Calculated properties

According to v2-sregTM, Mg3Y3PdCu2 (P-62m, #189) has a D(E) averaged from about 0.2 eV below to about 0.2 eV above E_F of 1.024 states/eV per atom.
At the DFT (r2SCAN) level, the (001) surface of Y3Cu2Zn4 (C2/m, #12) (slab thickness = 22.7 Å) shows a D(E) averaged from about 0.2 eV below to about 0.2 eV above E_F of 0.755 states/eV per atom.
According to DFT (PBEsol), the (111) surface of Ni6In2N (Fm-3m) (13.0 Å film) has a D(E) averaged from about 0.2 eV below to about 0.2 eV above E_F of 0.756 states/eV per atom.
At the BEEF-vdW level, the (010) surface of IrSi (P21/c) (11.4 Å film) shows a D(E) averaged from about 0.2 eV below to about 0.2 eV above E_F of 0.302 states/eV per atom.
According to hybrid DFT (HSE06), La4HfAs5 (I4, #79) has a D(E) averaged from about 0.2 eV below to about 0.2 eV above E_F of 0.186 states/eV per atom.
According to mTASK, the (110) surface of MgScHfFe (P4mm, #99) (slab thickness = 8.6 Å) has a D(E) averaged from about 0.2 eV below to about 0.2 eV above E_F of 0.550 states/eV per atom.
According to DFT (r2SCAN), the (100) surface of Ti2ZnSn (I4/mmm, #139) (slab thickness = 6.0 Å) has a D(E) averaged from about 0.2 eV below to about 0.2 eV above E_F of 0.885 states/eV per atom.
At the SOGGA level, the (11-20) surface of SnGe8C (R3m, #160) (slab thickness = 3.9 Å) shows a D(E) averaged from about 0.2 eV below to about 0.2 eV above E_F of 0.292 states/eV per atom.
At the WC level, the (001) surface of La2Ni3Si2 (C2/m, #12) (slab thickness = 11.9 Å) shows a D(E) averaged from about 0.2 eV below to about 0.2 eV above E_F of 0.731 states/eV per atom.
At the DFT (r2SCAN) level, a (010) film of Ti2GaGe3 (about 11 Å thick (on the ordered crystal's own axes), with Zr for the outermost Ti) shows a D(E) averaged from about 0.2 eV below to about 0.2 eV above E_F of 0.531 states/eV per atom.
According to HISS, Rh3In (I4/mmm, #139) has a D(E) averaged from about 0.2 eV below to about 0.2 eV above E_F of 0.332 states/eV per atom and an average Fermi velocity of 3.799 10⁵ m/s.
At the hybrid DFT (HSE06) level, the (10-10) surface of PdPtGe (P63mc, #186) (slab thickness = 7.1 Å) shows a D(E) averaged from about 0.2 eV below to about 0.2 eV above E_F of 0.381 states/eV per atom.